monoclinic Ti₂GaAl₆ (space group C2/m, #12)
functional: r2SCAN
number of electrons in occupied 3d states per Ti atom: 3.1
band center ε_3d − EF of occupied Ti states: -1.60 eV
number of electrons in occupied 4s states per Ga atom: 1.1
band center ε_4s − EF of occupied Ga states: -6.45 eV
number of electrons in occupied 4p states per Ga atom: 2.2
band center ε_4p − EF of occupied Ga states: -3.81 eV